Computed values

GeSiCSn (P3m1, No. 156), pressure: 15 GPa by r2SCAN => density of states within about 0.2 eV of the Fermi level 0.023 states/eV per atom